Formula, System, Method, Remark, "ΔG of TS2 vs. separated reactants (H transfer, 25 °C) [kJ/mol]", Free energy of the third activated complex (H transfer) relative to the sum of the individual reactant free energies at 25 °C [kJ/mol]
the aqueous cleavage of the Si-N bond of Si(NHSiH3)2F-NHSiH3 (a cluster model of silicon nitride) by acid hydrolysis with H3O⁺, "3 further explicit waters, etchant at 1 mol/L, associative path", ωB97M-V/C-PCM//B3LYP-D4, "this method missed its lab check; in ωB97M-V/SMD it lies below a neighboring minimum, so is no barrier from that side", 37.2, 34.6